Simulation summary

Formula, Symmetry, Method, Remark, ΔH_mix relative to TiNiSi (F-43m) and TiNiGe (F-43m) [meV atom⁻¹]
Ti4Ni4Si3Ge, "P-43m, #215", r2SCAN+rVV10, doubtful: it includes the strain energy of another functional's geometry, -0.188
Ti4Ni4SiGe3, "P-43m, #215", PBE0, doubtful: it includes the strain energy of another functional's geometry, 0.089